{"compound": "an α-In2Se3-type monolayer of Ga2Se3", "system": "at -1% biaxial strain, uniform polarization reversal at fixed lattice, starting with the fourfold metal below and sixfold above, s is the path length over all atoms", "method": "r2SCAN+rVV10", "remark": "not checked against measurements", "ΔV at s = 0.32 Å (vacuum above minus vacuum below) [V]": -1.28, "ΔV at s = 0.66 Å (vacuum above minus vacuum below) [V]": -1.13, "ΔV at s = 0.99 Å (vacuum above minus vacuum below) [V]": -0.91, "ΔV at s = 1.25 Å (vacuum above minus vacuum below) [V]": -0.73, "ΔV at s = 1.63 Å (vacuum above minus vacuum below) [V]": -0.43, "ΔV at s = 1.95 Å (vacuum above minus vacuum below) [V]": -0.21}